| Formula | Space group | System | Functional | Lattice constant a [Å] | Lattice constant c [Å] | Density [g/cm³] | Mean distance to the nearest neighbour [Å] | Shortest distance from N to its first shell of neighbours [Å] | Longest distance from N to its first shell of neighbours [Å] | experimental value |
|---|---|---|---|---|---|---|---|---|---|---|
| tungsten mononitride | P6_3mc, hexagonal | +4.5% (0001) biaxial strain | PBEsol | 3.016 | 6.190 | 13.47 | 1.971 | 1.971 | 2.073 | unstrained WN (hexagonal, P-6m2): density = 15940 kg/m³, or 15.94 g/cm³ |